{"compound": "near-interface V_O, monoclinic ZrO₂(001) on amorphous SiO₂", "system": "d = 1.8 Å from interface 2 into the monoclinic ZrO₂ layer, site with 3 Zr nearest neighbours", "method": "DFT-HSE06", "remark": "one site in one model; not converged with the cell's size; this method missed its lab check", "trap energy above the monoclinic ZrO₂ valence band, +2/+1 transition [eV]": 4.12, "depth of the (+2/+1) transition level below the m-ZrO₂ conduction-band edge [eV]": 1.09, "E(+2/+1) − EV, with EV of amorphous SiO₂ [eV]": 4.74, "CTL (+2/+1) depth below the a-SiO₂ CBM [eV]": 2.73}